Calculated properties

Q: What does PBEsol on HSE06 geometries give for La incorporated on the Hf sublattice next to Nb incorporated on the Hf sublattice (La_Hf–Nb_Hf) in monoclinic HfO2 (#14) (charge +1, spin 1/2, about C1 symmetry, nucleus: O with 2 Hf at 2.04 to 2.09 Å, 1 O at 2.09 Å and 1 La at 2.35 Å, 2.09 Å from the atom with the most spin)?
A: The isotropic ¹⁷O hyperfine coupling a is -37.0 MHz, the axial ¹⁷O hyperfine coupling b (A∥ = a + 2b) is -65.5 MHz, the quadrupole coupling eQVzz/h of ¹⁷O is -6.08 MHz and the net spin on the atom (in its Voronoi cell) is 0.407 electrons.

Q: What does r2SCAN on HSE06 geometries give for F on O's site next to Y on Zr's site in HfZrO4 (Pc) (polar orthorhombic phase, Hf and Zr in alternate (001) planes, charge +1, spin 1/2, on the O site with 1 Hf and 2 Zr at a mean 2.11 Å, about C1 symmetry, nucleus: O with 2 Hf at 2.05 to 2.29 Å and 1 Zr at 2.17 Å, 2.39 Å from the atom with the most spin) (remark: a lower, rearranged state exists; in a test radical the isotropic part was over 25% off the all-electron value)?
A: The isotropic ¹⁷O hyperfine coupling a is -45.1 MHz and the axial ¹⁷O hyperfine coupling b (A∥ = a + 2b) is -44.2 MHz.

Task: estimate the DD-PBE0 on HSE06 geometries result for Ca on Al's site next to F on O's site in alpha-Al2O3 (R-3c) (charge +2, spin 1, about C1 symmetry, nucleus: O with 4 Al at 1.88 to 2.13 Å and 1 O at 2.14 Å, 7.11 Å from the atom with the most spin).
Answer: isotropic ¹⁷O hyperfine coupling a -31.7 MHz, axial ¹⁷O hyperfine coupling b (A∥ = a + 2b) -41.1 MHz, quadrupole coupling eQVzz/h of ¹⁷O -8.80 MHz and net spin on the atom (in its Voronoi cell) 0.498 electrons

Q: What does DFT-HSE06 give for S incorporated on the O sublattice (S_O) in m-ZrO2 (charge +1, spin 1/2, on the O site with 3 Zr at a mean 2.09 Å, about C1 symmetry, nucleus: O with 3 Zr at 2.07 to 2.17 Å, 3.03 Å from the atom with the most spin) (remark: this charge is never the stable one)?
A: The isotropic ¹⁷O hyperfine coupling a is -6.14 MHz, the axial ¹⁷O hyperfine coupling b (A∥ = a + 2b) is -3.93 MHz, the quadrupole coupling eQVzz/h of ¹⁷O is 1.67 MHz, the field-gradient asymmetry η is 0.51, the net spin on the atom (in its Voronoi cell) is 0.026 electrons and the net s spin on the atom (in its PAW sphere) is 0.001 electrons.

Q: What does DFT-HSE06 give for a K interstitial defect (K_i) in low quartz (SiO2) (charge 0, spin 1/2, about C1 symmetry, nucleus: O with 2 Si at 1.60 to 1.61 Å, 3.59 Å from the atom with the most spin, mean of 2 alike) (remark: this charge is never the stable one)?
A: The isotropic ¹⁷O hyperfine coupling a is -14.4 MHz, the axial ¹⁷O hyperfine coupling b (A∥ = a + 2b) is -1.23 MHz, the quadrupole coupling eQVzz/h of ¹⁷O is -5.53 MHz, the field-gradient asymmetry η is 0.15, the net spin on the atom (in its Voronoi cell) is 0.031 electrons and the net s spin on the atom (in its PAW sphere) is 0.002 electrons.